First-principles data

Compound; Case; Functional; Remark; Average Born effective charge of Sr along the a axis [e]; avg. Sr Born effective charge (BEC, bb component) [e]; ⟨Z*cc⟩ of Sr [e]; Average Born effective charge of Ti along the a axis [e]; avg. Ti Born effective charge (BEC, bb component) [e]; ⟨Z*cc⟩ of Ti [e]
Zn-substituted SrTiO₃ perovskite (1 Zn replacing Ti, 1 O vacancy, 8-f.u. cell); lowest arrangement found, stress-free, space group P1, pseudocubic axes a ≤ b ≤ c; PBEsol on r2SCAN+rVV10 geometries; "not checked against measurements; its symmetry isn't settled"; 2.61; 2.49; 2.51; 6.53; 6.72; 6.76